Relaxed structures from a DFT study of an N dangling bond (backed by two Si and one Ga) near the interface of Si3N4 on the polar faces of Al0.25Ga0.75N

They can include metastable forms and reference structures, such as a clean host or a free molecule. Learned potentials proposed many of the starting structures, and made any amorphous part.

A periodic cell (Al40Ga110H41N292Si100, charge -1), relaxed in HSE06:
583
Lattice="11.0371 11.4701 0 -11.9201 11.4701 0 -0.3003 -0.2072 23.7841" pbc="T T T"
H -4.179 10.316 0.016
H 7.291 10.32 0.019
N 0.039 6.633 0.534
N -1.721 12.673 0.471
N 9.757 12.673 0.474
N -0.401 18.103 0.531
N -2.305 4.41 0.676
N -2.745 15.881 0.675
N 0.751 3.524 0.835
N 2.123 8.902 0.845
N -0.915 9.683 0.826
N -7.172 11.076 0.765
N 4.306 11.078 0.769
N -4.927 13.452 0.798
N 6.551 13.452 0.801
N -8.088 14.186 0.828
N 3.391 14.187 0.829
N 0.311 14.995 0.833
N -5.829 16.499 0.762
N 5.648 16.498 0.761
N 1.682 20.372 0.843
N -1.357 21.153 0.826
N -3.173 7.375 0.917
N -6.234 8.043 0.912
N 5.244 8.043 0.914
N -3.614 18.845 0.917
N 3.1 5.808 0.962
N -4.006 10.422 1.003
N 7.471 10.422 1.006
N -10.284 11.888 0.957
N 1.195 11.887 0.956
N 2.659 17.278 0.961
Ga -3.175 13.969 1.241
Ga 8.303 13.97 1.242
Ga -1.338 7.86 1.333
Al -2.226 10.972 1.317
Al 9.251 10.972 1.318
Ga -1.779 19.329 1.331
Al 0.406 1.681 1.355
Ga -0.527 4.874 1.392
Ga -3.645 5.576 1.44
Ga 1.787 7.052 1.374
Al 0.839 10.191 1.424
Ga -5.381 11.745 1.418
Ga 6.096 11.746 1.423
Ga -8.555 12.365 1.431
Ga 2.922 12.365 1.434
Al -0.036 13.15 1.354
Ga -6.232 14.663 1.394
Ga 5.246 14.663 1.395
Ga -0.968 16.344 1.391
Ga -4.085 17.045 1.44
Ga 1.346 18.522 1.372
Al 0.397 21.661 1.422
Ga 2.58 4.095 1.455
Al 4.764 6.269 1.452
Ga -4.49 8.633 1.543
Ga 6.988 8.632 1.544
Ga -7.577 9.331 1.492
Ga 3.901 9.331 1.495
Ga 2.138 15.566 1.455
Al 4.323 17.74 1.452
N -2.251 10.939 3.233
N 9.227 10.939 3.234
N -3.128 13.987 3.249
N 0.357 1.758 3.271
N -2.687 2.518 3.251
N -0.515 4.849 3.306
N -1.377 7.843 3.293
N 0.861 10.077 3.33
N -0.084 13.228 3.27
N -0.956 16.318 3.304
N -1.818 19.312 3.291
N 0.42 21.547 3.328
N 2.575 4.056 3.402
N -3.653 5.549 3.364
N -6.652 6.33 3.372
N 4.826 6.33 3.373
N 1.732 7.114 3.371
N -4.53 8.615 3.45
N -7.581 9.322 3.417
N 3.897 9.322 3.42
N -5.393 11.676 3.366
N 6.085 11.676 3.37
N -8.426 12.426 3.378
N 3.052 12.426 3.381
N -6.259 14.793 3.353
N 5.22 14.794 3.354
N 2.133 15.526 3.402
N -4.094 17.018 3.364
N 1.291 18.584 3.368
N 6.948 8.614 3.451
Al 3.041 5.83 3.919
Ga -0.933 9.649 3.933
Ga -10.232 11.919 3.914
Ga 1.244 11.918 3.918
Ga -1.822 12.714 3.942
Ga 9.656 12.714 3.94
Ga -4.922 13.484 3.926
Ga 6.556 13.485 3.927
Ga -2.718 15.757 3.95
Al 2.6 17.3 3.918
Ga -1.374 21.118 3.93
Ga 0.803 3.523 3.964
Ga -2.276 4.289 3.95
Ga -0.034 6.61 3.994
Ga -3.148 7.344 3.979
Al -6.262 8.08 4.013
Al 5.215 8.079 4.015
Al 2.138 8.855 3.999
Ga -4.025 10.437 3.97
Ga 7.453 10.436 3.97
Ga -7.133 11.145 4.033
Ga 4.344 11.144 4.036
Ga -8.016 14.226 3.987
Ga 3.461 14.226 3.988
Ga 0.361 14.992 3.964
Al -5.832 16.526 3.974
Al 5.647 16.528 3.974
Ga -0.475 18.078 3.991
Ga -3.59 18.812 3.978
Al 1.698 20.325 3.996
N 2.998 5.844 5.846
N 2.558 17.313 5.845
N -1.383 1.227 5.891
N 0.774 3.546 5.917
N -2.227 4.301 5.899
N -0.032 6.56 5.942
N -3.143 7.362 5.913
N -6.285 8.13 5.891
N 5.192 8.129 5.893
N -9.314 8.852 5.895
N 2.163 8.853 5.899
N -0.944 9.652 5.881
N -4.055 10.456 5.918
N 7.422 10.455 5.92
N -10.226 11.931 5.887
N 1.252 11.931 5.89
N -1.823 12.697 5.891
N -4.932 13.428 5.896
N 6.546 13.429 5.899
N -8.025 14.221 5.927
N 3.453 14.22 5.928
N 0.333 15.014 5.917
N -2.669 15.769 5.898
N -5.813 16.512 5.857
N 5.666 16.513 5.858
N -0.473 18.029 5.939
N -3.586 18.83 5.912
N -1.386 21.12 5.88
N -7.109 11.13 5.981
N 4.368 11.129 5.985
Ga -2.717 2.5 6.513
Ga 2.57 4.051 6.522
Al -0.496 4.803 6.525
Ga -3.605 5.56 6.499
Ga -6.705 6.322 6.515
Ga 4.774 6.319 6.517
Al 1.722 7.094 6.493
Ga -1.366 7.878 6.541
Ga -4.502 8.647 6.509
Ga 6.975 8.643 6.506
Al -7.583 9.365 6.524
Al 3.893 9.364 6.526
Ga -10.647 10.146 6.545
Ga 9.211 10.916 6.543
Al -5.371 11.683 6.534
Al 6.105 11.683 6.532
Ga -3.159 13.966 6.517
Ga -6.251 14.727 6.535
Ga 5.226 14.73 6.533
Ga 2.127 15.522 6.522
Al -0.939 16.271 6.523
Ga -4.047 17.026 6.499
Al 1.281 18.564 6.49
Ga -1.808 19.343 6.534
Ga 0.385 1.738 6.554
Ga 0.828 10.147 6.555
Ga -2.269 10.918 6.55
Ga -8.466 12.434 6.563
Ga 3.009 12.435 6.565
Ga -0.059 13.207 6.561
N -0.488 4.791 8.419
N -3.652 5.554 8.433
N 1.726 7.095 8.382
N -4.533 8.628 8.448
N 6.944 8.625 8.449
N -7.556 9.329 8.411
N 3.921 9.328 8.414
N -5.383 11.687 8.432
N 6.095 11.686 8.435
N -0.93 16.26 8.415
N -4.095 17.022 8.432
N 1.284 18.565 8.379
N 0.414 1.701 8.521
N -2.723 2.502 8.453
N 2.611 4.007 8.48
N -6.652 6.315 8.473
N 4.826 6.314 8.475
N -1.373 7.916 8.479
N -10.635 10.188 8.513
N 0.842 10.191 8.524
N -2.269 10.915 8.493
N 9.21 10.914 8.493
N -8.498 12.471 8.52
N 2.981 12.471 8.525
N -0.025 13.17 8.526
N -3.164 13.969 8.453
N -6.289 14.753 8.489
N 5.189 14.754 8.489
N 2.169 15.478 8.479
N -1.816 19.379 8.473
Ga -2.28 4.311 9.031
Ga -0.041 6.606 9.03
Ga -3.165 7.363 9.02
Al -6.254 8.091 9.03
Al 5.221 8.088 9.031
Ga -2.723 15.774 9.033
Ga -0.481 18.07 9.027
Ga -3.608 18.826 9.019
Ga -1.392 1.235 9.107
Ga 0.843 3.516 9.131
Al -5.372 5.034 9.053
Ga 3.02 5.814 9.094
Ga -9.323 8.857 9.109
Ga 2.149 8.858 9.115
Ga -4.05 10.413 9.106
Ga 7.426 10.407 9.085
Ga -7.164 11.136 9.07
Ga 4.309 11.132 9.066
Ga -1.835 12.7 9.128
Ga -4.939 13.465 9.102
Ga 6.538 13.469 9.093
Al -8.022 14.226 9.105
Al 3.455 14.228 9.103
Ga 0.399 14.985 9.131
Al -5.814 16.499 9.055
Ga 2.58 17.285 9.091
Ga -0.928 9.705 9.218
Al -10.205 11.922 9.16
Al 1.273 11.923 9.172
Ga -1.361 21.162 9.19
N -5.351 5 10.945
N -3.136 7.379 10.925
N -6.27 8.083 10.915
N 5.21 8.083 10.918
N -2.727 15.781 10.95
N -5.794 16.467 10.947
N -0.461 18.11 10.948
N -3.58 18.849 10.925
N -1.414 1.294 11.05
N -2.284 4.311 10.953
N 2.963 5.84 11.039
N -0.019 6.641 10.951
N 7.429 10.409 11.047
N -7.217 11.049 11.002
N 4.266 11.045 11.004
N -8.02 14.233 11
N 3.461 14.235 11.001
N 2.523 17.312 11.036
N 0.818 3.495 11.125
N -9.302 8.806 11.075
N 2.176 8.806 11.081
N -4.052 10.41 11.051
N -10.247 11.916 11.071
N 1.249 11.921 11.092
N -1.846 12.767 11.053
N -4.885 13.45 11.066
N 6.595 13.449 11.062
N 0.38 14.972 11.121
N -0.93 9.764 11.225
N -1.366 21.222 11.206
Ga -0.511 4.866 11.527
Ga -0.958 16.331 11.532
Al 0.353 1.704 11.641
Al -2.694 2.578 11.578
Ga -3.618 5.622 11.585
Ga -6.697 6.273 11.558
Ga 4.782 6.267 11.561
Ga -1.382 7.911 11.608
Ga -4.494 8.604 11.564
Ga 6.981 8.592 11.566
Al -7.55 9.27 11.6
Al 3.923 9.262 11.605
Ga -5.45 11.637 11.628
Ga 6.022 11.635 11.592
Al -0.093 13.18 11.645
Al -3.132 14.038 11.595
Ga -6.253 14.691 11.638
Ga 5.225 14.699 11.63
Ga -4.058 17.082 11.587
Ga -1.824 19.366 11.603
Al 1.667 7.071 11.679
Ga -8.457 12.43 11.707
Ga 3.032 12.436 11.705
Al 1.226 18.542 11.675
Ga 2.606 4.052 11.784
Ga 9.13 11.025 11.752
Ga 2.158 15.528 11.78
Ga -10.537 10.118 11.861
Ga 0.928 10.115 11.876
Ga -2.37 11.053 11.884
H 0.237 1.504 13.22
H -0.176 13.005 13.222
H -8.339 12.578 13.279
H 3.299 12.6 13.289
N -2.537 2.942 13.384
N -4.504 8.262 13.447
N -5.9 11.478 13.445
N 5.652 11.486 13.424
N -2.98 14.442 13.386
N -0.68 5.19 13.455
N -3.403 5.762 13.497
N -6.475 6.099 13.455
N 5.009 6.101 13.458
N -1.49 7.794 13.494
N 6.976 8.282 13.454
N -1.126 16.679 13.454
N -3.844 17.249 13.498
N 0.948 18.63 13.546
N -1.931 19.291 13.496
N 1.391 7.151 13.551
N -7.424 8.687 13.551
N 4.056 8.683 13.556
N 2.946 4.281 13.662
N -3.009 11.57 13.664
N -6.357 14.608 13.737
N 5.126 14.606 13.729
N 2.504 15.745 13.657
N -9.911 9.834 13.813
N 1.578 9.829 13.822
N 8.576 11.473 13.809
H -0.017 4.524 13.876
Si -2.326 4.562 13.929
H -7.206 9.625 13.928
H 4.261 9.616 13.947
H -5.383 14.853 13.949
H 6.095 14.857 13.948
Si -2.774 16.042 13.942
H -0.468 16.01 13.883
Si -3.085 7.408 14.008
Si -5.994 7.61 14.04
Si 5.487 7.611 14.042
Si -3.526 18.885 14.006
Si -0.217 6.834 14.116
Si -0.659 18.312 14.113
Si -7.37 16.117 14.217
Si 4.103 16.119 14.213
H 0.453 2.646 14.311
Si 2.38 8.345 14.317
H 0.007 14.123 14.299
Si 1.942 19.821 14.31
H 9.315 10.981 14.36
Si -4.5 11.202 14.432
Si 5.153 12.815 14.449
Si 6.952 11.193 14.488
Si -6.282 12.815 14.484
Si -3.072 13.131 14.487
Si 8.396 13.195 14.569
N 0.555 3.387 15.014
N 0.106 14.867 15
Si 2.174 3.906 15.128
Si -10.578 10.61 15.11
Si 0.89 10.596 15.118
N 6.814 12.859 15.146
Si 1.724 15.372 15.121
N -4.659 12.862 15.16
N -10.393 12.28 15.388
N 1.067 12.273 15.368
N -1.245 22.126 15.534
N -2.274 4.316 15.597
N -0.795 10.61 15.55
N -2.709 15.811 15.608
N -3.018 7.849 15.714
N -1.835 13.303 15.737
N -8.555 14.221 15.717
N 2.92 14.208 15.703
N -3.456 19.334 15.714
N -1.381 1.839 15.769
N -5.79 7.654 15.75
N 5.691 7.654 15.754
N -4.894 10.187 15.759
N 6.585 10.183 15.79
N 4.209 11.942 15.77
N -7.264 11.956 15.79
N -0.388 6.789 15.869
N 4.254 16.301 15.945
N -0.829 18.264 15.867
Si -0.863 3.46 16.027
N 2.812 8.045 16.009
N -8.671 8.052 16.003
Si -1.316 14.913 16.014
N -7.223 16.311 15.95
Si -0.096 0.812 16.137
Si -0.585 12.243 16.098
Si 2.557 12.647 16.137
H -2.435 5.111 16.199
Si -8.893 12.657 16.15
H -2.832 16.609 16.212
N 1.941 5.254 16.258
Si -4.444 8.608 16.271
Si 7.033 8.594 16.29
N 1.5 16.723 16.251
Si -1.673 7.593 16.746
Si -7.104 7.935 16.741
Si 4.375 7.929 16.746
N -10.193 10.028 16.749
Si -2.114 19.057 16.747
N 1.31 10.039 16.767
Si -6.198 10.87 16.755
Si 5.264 10.87 16.775
Si -7.387 14.821 16.846
Si 4.081 14.81 16.836
H -5.508 13.533 16.915
H 5.962 13.525 16.922
Si 0.487 5.754 17.007
Si 0.041 17.213 17.001
Si 3.435 5.399 17.057
Si 2.993 16.865 17.051
Si -0.347 10.199 17.158
Si -0.804 21.673 17.151
Si -8.963 9.168 17.439
N -7.231 9.58 17.374
N 4.252 9.573 17.384
N -0.415 4.216 17.47
Si 2.52 9.163 17.454
N -0.857 15.677 17.462
N -6.225 13.841 17.581
N 5.239 13.831 17.578
H -4.668 6.056 17.692
H -5.113 17.528 17.698
N -1.159 8.909 17.8
N -9.334 12.838 17.795
N 2.137 12.828 17.787
N -1.619 20.389 17.79
N -0.146 0.318 17.862
N -2.076 6.438 17.942
N -0.594 11.785 17.855
N -2.52 17.908 17.942
N 3.608 18.175 17.946
N 4.051 6.707 17.955
N -4.397 8.776 17.994
N 7.082 8.774 18.006
N -5.071 11.594 18.027
N 6.399 11.597 18.033
N 3.496 4.015 18.067
N 3.05 15.478 18.058
H -9.894 12.102 18.197
H 1.535 12.113 18.163
N 0.606 6.743 18.445
N 0.159 18.214 18.437
H -3.146 13.607 18.456
H 8.299 13.618 18.533
Si -3.547 6.001 18.645
Si -3.99 17.467 18.648
Si -4.108 10.364 18.722
Si 7.364 10.366 18.73
Si -9.251 14.212 18.799
Si 2.228 14.201 18.791
Si -1.419 3.896 18.906
Si -1.859 15.36 18.898
N -1.83 2.214 18.983
Si -6.004 12.753 18.998
Si 5.457 12.756 19.007
N -2.278 13.679 18.978
N -3.125 4.436 19.197
Si -0.912 6.521 19.227
N -9.371 8.848 19.179
N 2.114 8.845 19.193
N -3.565 15.905 19.198
Si -1.354 17.984 19.225
Si -1.116 0.688 19.276
Si -1.557 12.155 19.264
N -2.503 10.671 19.359
N 8.974 10.676 19.355
Si -1.368 9.3 19.488
Si -1.813 20.771 19.486
Si -4.979 8.132 19.555
Si 6.501 8.129 19.566
Si 4.272 6.282 19.672
Si 3.829 17.756 19.664
N 1.29 3.037 19.824
Si 1.603 7.267 19.79
N -6.939 11.418 19.807
N 4.538 11.408 19.813
N 0.861 14.504 19.828
Si 1.159 18.738 19.778
N -0.552 4.985 19.935
N -0.991 16.448 19.929
N -8.125 13.781 19.997
N 3.374 13.767 19.974
N -6.497 16.382 20.032
N 4.979 16.382 20.027
N 2.563 5.864 20.133
N -3.983 6.868 20.095
N -6.585 7.932 20.112
N 4.895 7.93 20.122
N 2.12 17.336 20.123
N -4.422 18.336 20.099
N -1.582 7.778 20.175
N -4.841 9.758 20.163
N 6.639 9.757 20.17
N -5.529 13.959 20.222
N 5.954 13.961 20.222
N -2.023 19.247 20.169
Si -4.378 4.062 20.29
Si -4.816 15.526 20.29
N -0.025 9.891 20.445
Si -9.759 10.066 20.418
Si 1.719 10.065 20.425
N -9.782 11.793 20.36
N 1.697 11.792 20.363
N -0.467 21.363 20.437
Si 1.12 4.663 20.468
Si 0.683 16.132 20.463
Si -6.693 9.749 20.642
Si -8.149 12.212 20.65
Si -7.028 14.843 20.612
Si 4.45 14.843 20.607
Si 4.784 9.744 20.652
Si 3.329 12.207 20.652
Si 1.128 1.604 20.904
Si 0.685 13.072 20.903
N -0.49 0.937 21
H -0.382 10.706 20.956
N -0.933 12.41 20.995
H -0.824 22.175 20.953
Si -2.792 7.377 21.316
Si -3.229 18.847 21.316
H -0.292 19.693 21.346
N 0.695 7.365 21.404
H 0.15 8.225 21.352
N 0.254 18.835 21.397
N -8.336 9.892 21.512
N 3.142 9.891 21.521
Si -4.217 10.093 21.76
Si 7.262 10.092 21.767
N -4.134 4.326 22.031
N -3.546 11.746 22.02
N 7.934 11.746 22.022
N -4.572 15.793 22.031
N 0.769 4.83 22.183
N -1.939 6.031 22.215
N -3.286 8.742 22.176
N 8.199 8.743 22.176
N -5.947 10.153 22.248
N 0.331 16.3 22.179
N -2.376 17.501 22.212
N 5.533 10.151 22.255
H -4.35 12.293 22.342
H 7.128 12.295 22.337
N -7.854 12.413 22.33
N 3.627 12.414 22.331
N -7.409 15.117 22.27
N 4.064 15.116 22.265
Si -1.667 1.255 22.375
N 1.666 2.3 22.394
N -1.373 3.035 22.383
H -6.018 6.141 22.392
H 5.471 6.143 22.395
Si -2.108 12.725 22.37
N 1.224 13.768 22.394
N -1.812 14.506 22.382
Si -0.172 6.241 22.492
Si -0.61 17.71 22.488
Si -2.524 4.407 22.686
Si -2.962 15.876 22.685
Si -7.426 10.83 22.797
Si 4.052 10.831 22.802
Si -6.154 16.221 22.79
Si 5.319 16.221 22.788
Si 0.366 3.35 22.895
Si -8.498 13.885 22.89
Si 2.978 13.884 22.892
Si -0.074 14.821 22.893
H 1.891 8.683 23.61
H -1.262 9.458 23.588
H 1.45 20.153 23.608
H -1.705 20.929 23.588
H -3.525 7.333 23.692
H -6.503 7.887 23.677
H 4.974 7.887 23.679
H -3.967 18.802 23.692
